CaGa2As2 (R-3m), As vacancy, in the growth that favours it most / r2SCAN with HSE06 band edges / defect formation energy of the -3 charge state for EF at the valence band edge 2.19 eV
Cs2LiAl3F12 (R-3m), native Li interstitial, in the growth that favours it most / r2SCAN with HSE06 band edges (remark: further charges may be stable) / defect formation energy of the +1 charge state for EF at the valence band edge -5.80 eV